Computed values

crystal & space group & system & method & remark & Young's modulus E in the linear elastic regime [GPa] \\
\hline
PdSi & Pnma & MnP-type structure, axes b < a < c, in tension along [100], other stresses relaxed & DFT-r2SCAN & - & 178 \\
hexagonal Ti₅Si₃ & P6₃/mcm & Mn₅Si₃ structure, under uniaxial tensile stress along [0001] & DFT-r2SCAN & - & 271 \\
hexagonal Ge₃N₄ & P6₃/m & structure type β-Si₃N₄, tensile axis ∥ [0001], other σij = 0 & DFT-r2SCAN & - & 390 \\
InAs & F-43m & in tension along [211], other stresses relaxed & DFT-r2SCAN & - & 78 \\
cubic BeCu & Pm3̄m & under [110] uniaxial tensile stress & DFT-r2SCAN & - & 219 \\
hexagonal Pd₂Si & P6̄2m & Fe₂P structure, under uniaxial tensile stress along [21̄1̄0] & DFT-r2SCAN & - & 101 \\
Pt & Fm-3m & in tension along [111], other stresses relaxed & DFT-r2SCAN & a lower, probably false magnetic state was set aside & 145 \\
hexagonal Al₃Ir & P6₃/mmc & Na₃As structure, under uniaxial tensile stress along [0001] & DFT-r2SCAN & - & 358 \\